| crystal | system | theory | remark | result |
|---|---|---|---|---|
| amorphous In-Ga-Zn oxide (In:Ga:Zn = 2:1:2) | Zn atom (bonded to 4 O at 1.96 to 2.10 Å), defect-free, quenched sample 2 | LAK on r²SCAN geometries | such values missed their lab check; a learned potential made the glass | ⁶⁷Zn NMR quadrupolar coupling parameter C_Q 30.7 MHz |
| the third transition state in the aqueous cleavage of the Si-O bond of SiF3-OSi(OH)F2 (a cluster model of SiO2) by OH⁻ | 3 further explicit waters, etchant at 1 mol/L, associative path; at this point: Si-O forms | B3LYP-D4/C-PCM | - | Si(central)–O(leaving) bond length 1.720 Å; magnitude of the unstable-mode frequency 77 cm⁻¹; Si-O distance (forming bond) 2.836 Å; ∠(forming bond, bond to LG) 88 ° |
| gas-phase dissociation Zn(Me-amd)2⁻ (rearranged) → Zn(Me-amd)⁻ (rearranged) + Me-amd | Me-amd: N,N'-dimethylacetamidinato | ωB97M-V//ωB97X-D3(BJ) | not checked against measurements; the ion is at best metastable | dissociation energy at 0 K 1.91 eV |
| hydroxylated (1̄11) surface of monoclinic ZrO₂, with 4.5 bridging OH groups per nm² | reaction MoO2Br2 → MoO2Br* + Br*, 1.33 nm² of surface per supercell | rev-vdW-DF2//r²SCAN+rVV10 | r2SCAN+rVV10 missed its lab check on barriers; an approximate top, which may be no true saddle; an unconfirmed saddle | TS energy relative to separated reactants -2.15 eV |
| glassy In₂O₃ | In atom (neighbours O at 2.05, 2.13, 2.19 and 2.20 Å; H at 1.88 Å; nearest metal In at 3.32 Å; 1.88 Å from the defect) at an O vacancy holding one H (charge +1; as H on metal; the missing O was bonded to 3 In; nearest metals In at 2.2 Å, In at 2.2 Å, In at 2.3 Å, In at 3.8 Å and In at 3.8 Å) | DFT (r2SCAN) | not checked against measurements; a learned potential made the glass; without the cell's charged background, about 0.2 eV higher per unit of positive charge; with the core hole its sign may differ | In 1s BE shift (initial state only) vs. mean In BE of the defect-free film 0.45 eV; In 1s BE shift (initial state only, same atom, defective minus pristine) 0.35 eV |
| gas-phase dissociative electron attachment e⁻ + ZnCl2(NCMe) → ZnCl(NCMe)⁻ (as loosely held pieces) + Cl | NCMe: acetonitrile | ωB97M-V//ωB97X-D3(BJ) | not checked against measurements | thermochemical reaction threshold ΔE(0 K) 2.37 eV |
| gas-phase reaction PCl3 + H2O → PCl2(OH) + HCl | - | transition-state theory on r²SCAN-D4//PBE0-D3(BJ) | not checked against measurements; the barrier from the reactants' complex may be much higher | decadic logarithm of the rate per molecule (s⁻¹) at T = 200 °C with 100 Pa of the co-reactant -14.5; decadic logarithm of the rate per molecule (s⁻¹) at T = 300 °C with 100 Pa of the co-reactant -11.5; decadic logarithm of the rate per molecule (s⁻¹) at T = 400 °C with 100 Pa of the co-reactant -9.4 |
| O in the Mo Σ17 (530)[001] symmetric tilt GB (bcc) | one impurity atom per 0.87 nm² | DFT (r2SCAN) | not checked against measurements | E_seg^FS of an interstitial solute from bulk Mo, solute kept at its as-cleaved position (negative = bound) -4.31 eV |